DFT results

rVV10 run on AsF3 (Pna2_1) finished: volume = 15.1 Å³/atom